Calculated properties

Formula  Space group  Theory  Result
ordered In$_{0.25}$Al$_{0.75}$P$_{0.5}$Sb$_{0.5}$  Cm, no. 8  PET-MAD-S 1.6 (machine-learned potential)  Hill-averaged shear modulus G$_H$ 31.10 GPa; polycrystalline Young's modulus (Hill) 79.68 GPa; frequency of the highest optical mode at Γ in the computed cell 385.2 1/cm; isotropic Poisson ratio (VRH) 0.281; Vickers hardness (empirical model) 4.696 GPa; longitudinal sound velocity v$_l$ (polycrystalline) 5.050 km s⁻¹
Ag$_3$Al$_4$Ti  P4/mmm, no. 123  MACE-MPA-0 (machine-learned potential)  Hill-averaged shear modulus G$_H$ 25.33 GPa; polycrystalline Young's modulus (Hill) 69.60 GPa; single-crystal elastic constant C11 165.0 GPa; single-crystal elastic constant C12 53.45 GPa; single-crystal elastic constant C13 69.55 GPa; single-crystal elastic constant C33 118.5 GPa
HfSi2C3  Pmm2  DFT (PBEsol)  Hill-averaged shear modulus G$_H$ 69.34 GPa; polycrystalline Young's modulus (Hill) 185.3 GPa; isotropic Poisson ratio (VRH) 0.336; longitudinal sound velocity v$_l$ (polycrystalline) 6.711 km s⁻¹; polycrystalline transverse sound velocity 3.336 km s⁻¹
AuAg4In  P3m1  PET-OMAD-S (machine-learned potential)  Hill-averaged shear modulus G$_H$ 27.76 GPa; polycrystalline Young's modulus (Hill) 76.59 GPa; single-crystal elastic constant C11 139.2 GPa; single-crystal elastic constant C12 100.4 GPa; single-crystal elastic constant C13 79.45 GPa; single-crystal elastic constant C33 154.9 GPa
HfZrSi2As2  P4mm  SevenNet-l3i5 (machine-learned potential)  Hill-averaged shear modulus G$_H$ 69.08 GPa; polycrystalline Young's modulus (Hill) 175.4 GPa; single-crystal elastic constant C11 203.4 GPa; single-crystal elastic constant C12 105.8 GPa; single-crystal elastic constant C13 76.31 GPa; single-crystal elastic constant C33 217.0 GPa
Al3P2As  C222  PET-OMAD-S (machine-learned potential)  Hill-averaged shear modulus G$_H$ 40.03 GPa; polycrystalline Young's modulus (Hill) 102.5 GPa; isotropic Poisson ratio (VRH) 0.280; Vickers hardness (empirical model) 6.044 GPa; longitudinal sound velocity v$_l$ (polycrystalline) 6.794 km s⁻¹; polycrystalline transverse sound velocity 3.754 km s⁻¹
ordered Sc$_{0.5}$In$_{0.5}$N  Cmmm, no. 65  DFT (PBEsol)  Hill-averaged shear modulus G$_H$ 116.2 GPa; polycrystalline Young's modulus (Hill) 290.6 GPa; isotropic Poisson ratio (VRH) 0.250; longitudinal sound velocity v$_l$ (polycrystalline) 7.307 km s⁻¹; polycrystalline transverse sound velocity 4.216 km s⁻¹
CoRuV$_6$  Pm$\bar{3}$, no. 200  PET-OMat-S (machine-learned potential)  Hill-averaged shear modulus G$_H$ 90.57 GPa; polycrystalline Young's modulus (Hill) 237.8 GPa; single-crystal elastic constant C11 379.6 GPa; single-crystal elastic constant C12 127.2 GPa; single-crystal elastic constant C44 72.36 GPa; isotropic Poisson ratio (VRH) 0.312
zincblende magnesium selenide  -  DFT (PBEsol)  Hill-averaged shear modulus G$_H$ 15.00 GPa; polycrystalline Young's modulus (Hill) 40.73 GPa; single-crystal elastic constant C11 58.80 GPa; single-crystal elastic constant C12 42.16 GPa; single-crystal elastic constant C44 22.25 GPa; isotropic Poisson ratio (VRH) 0.358
AuInMg$_2$  P4/mmm, no. 123  PET-OMAD-S (machine-learned potential)  Hill-averaged shear modulus G$_H$ 22.73 GPa; polycrystalline Young's modulus (Hill) 61.01 GPa; single-crystal elastic constant C11 96.10 GPa; single-crystal elastic constant C12 37.79 GPa; single-crystal elastic constant C13 57.84 GPa; single-crystal elastic constant C33 79.89 GPa
Al$_3$BP$_4$  P$\bar{4}$m2, no. 115  PET-OMAD-S (machine-learned potential)  Hill-averaged shear modulus G$_H$ 51.09 GPa; polycrystalline Young's modulus (Hill) 130.2 GPa; single-crystal elastic constant C11 167.7 GPa; single-crystal elastic constant C12 40.79 GPa; single-crystal elastic constant C13 71.48 GPa; single-crystal elastic constant C33 166.8 GPa
O$_7$Sb$_2$Zn$_2$  C2/m, no. 12  MACE-MPA-0 (machine-learned potential)  Hill-averaged shear modulus G$_H$ 26.98 GPa; polycrystalline Young's modulus (Hill) 72.29 GPa; frequency of the highest optical mode at Γ in the computed cell 857.7 1/cm; isotropic Poisson ratio (VRH) 0.340; longitudinal sound velocity v$_l$ (polycrystalline) 4.769 km s⁻¹; polycrystalline transverse sound velocity 2.349 km s⁻¹
PdSi$_2$Zr  R$\bar{3}$m, no. 166  PET-OMat-S (machine-learned potential)  Hill-averaged shear modulus G$_H$ 53.60 GPa; polycrystalline Young's modulus (Hill) 142.3 GPa; single-crystal elastic constant C11 243.2 GPa; single-crystal elastic constant C12 125.0 GPa; single-crystal elastic constant C13 95.98 GPa; single-crystal elastic constant C33 157.4 GPa
ordered Sr$_{2.5}$Ca$_{0.5}$Ga$_2$As$_4$  C2, no. 5  PET-MAD-S 1.6 (machine-learned potential)  Hill-averaged shear modulus G$_H$ 27.68 GPa; polycrystalline Young's modulus (Hill) 69.47 GPa; frequency of the highest optical mode at Γ in the computed cell 246.1 1/cm; Ca$_3$Ga$_2$As$_4$–Sr$_3$Ga$_2$As$_4$ mixing energy (C2/c endmembers as reference) -7.540 meV per atom; isotropic Poisson ratio (VRH) 0.255; longitudinal sound velocity v$_l$ (polycrystalline) 4.219 km s⁻¹
Sr2Ge  Fm-3m  DFT (PBEsol)  Hill-averaged shear modulus G$_H$ 17.58 GPa; polycrystalline Young's modulus (Hill) 44.02 GPa; single-crystal elastic constant C11 65.13 GPa; single-crystal elastic constant C12 11.79 GPa; single-crystal elastic constant C44 13.22 GPa
Cd$_3$Hg$_3$SeTe$_5$  P3m1, no. 156  PET-MAD-S 1.6 (machine-learned potential)  Hill-averaged shear modulus G$_H$ 12.04 GPa; polycrystalline Young's modulus (Hill) 32.77 GPa; single-crystal elastic constant C11 55.96 GPa; single-crystal elastic constant C12 32.83 GPa; single-crystal elastic constant C13 26.67 GPa; single-crystal elastic constant C33 70.17 GPa
CoIn$_2$O$_8$Rh  P$\bar{1}$, no. 2  MACE-MPA-0 (machine-learned potential)  Hill-averaged shear modulus G$_H$ 54.05 GPa; polycrystalline Young's modulus (Hill) 140.5 GPa; frequency of the highest optical mode at Γ in the computed cell 591.0 1/cm; RhInO$_4$–CoInO$_4$ mixing energy (P21/c endmembers as reference) 0.227 meV per atom; isotropic Poisson ratio (VRH) 0.300; longitudinal sound velocity v$_l$ (polycrystalline) 5.538 km s⁻¹
ordered Sn$_{0.25}$Ge$_{0.125}$Si$_{0.625}$  Cmm2, no. 35  PET-OMAD-S (machine-learned potential)  Hill-averaged shear modulus G$_H$ 33.93 GPa; polycrystalline Young's modulus (Hill) 87.47 GPa; isotropic Poisson ratio (VRH) 0.289; Vickers hardness (empirical model) 5.124 GPa; longitudinal sound velocity v$_l$ (polycrystalline) 5.362 km s⁻¹; polycrystalline transverse sound velocity 2.922 km s⁻¹
ordered Nb$_{0.75}$Ta$_{0.25}$Mo  P4/mmm, no. 123  MACE-MPA-0 (machine-learned potential)  Hill-averaged shear modulus G$_H$ 73.72 GPa; polycrystalline Young's modulus (Hill) 202.0 GPa; single-crystal elastic constant C11 470.3 GPa; single-crystal elastic constant C12 152.7 GPa; single-crystal elastic constant C13 153.8 GPa; single-crystal elastic constant C33 472.7 GPa
Co$_2$Fe$_8$GaSn  I4/mmm, no. 139  PET-OMat-S (machine-learned potential)  Hill-averaged shear modulus G$_H$ 65.28 GPa; polycrystalline Young's modulus (Hill) 164.1 GPa; frequency of the highest optical mode at Γ in the computed cell 283.2 1/cm; Fe$_4$CoGa–Fe$_4$CoSn mixing energy (P4/mmm endmembers as reference) 0.303 meV per atom; isotropic Poisson ratio (VRH) 0.257; longitudinal sound velocity v$_l$ (polycrystalline) 4.853 km s⁻¹
CNTiV  I4$_1$md, no. 109  SevenNet-l3i5 (machine-learned potential)  Hill-averaged shear modulus G$_H$ 123.2 GPa; polycrystalline Young's modulus (Hill) 319.1 GPa; single-crystal elastic constant C11 524.8 GPa; single-crystal elastic constant C12 133.3 GPa; single-crystal elastic constant C13 141.9 GPa; single-crystal elastic constant C33 457.0 GPa
SnGe4Si  Imm2  DFT (PBEsol)  Hill-averaged shear modulus G$_H$ 40.28 GPa; polycrystalline Young's modulus (Hill) 99.80 GPa; isotropic Poisson ratio (VRH) 0.239; Vickers hardness (empirical model) 6.083 GPa; longitudinal sound velocity v$_l$ (polycrystalline) 4.841 km s⁻¹; polycrystalline transverse sound velocity 2.836 km s⁻¹
Ca$_2$MgNSn  P4/mmm, no. 123  MACE-MPA-0 (machine-learned potential)  Hill-averaged shear modulus G$_H$ 34.45 GPa; polycrystalline Young's modulus (Hill) 84.10 GPa; single-crystal elastic constant C11 85.84 GPa; single-crystal elastic constant C12 17.38 GPa; single-crystal elastic constant C13 38.40 GPa; single-crystal elastic constant C33 100.0 GPa
HgNi$_2$Sc$_3$  P4/mmm, no. 123  SevenNet-l3i5 (machine-learned potential)  Hill-averaged shear modulus G$_H$ 28.21 GPa; polycrystalline Young's modulus (Hill) 77.20 GPa; single-crystal elastic constant C11 137.3 GPa; single-crystal elastic constant C12 77.10 GPa; single-crystal elastic constant C13 81.81 GPa; single-crystal elastic constant C33 124.7 GPa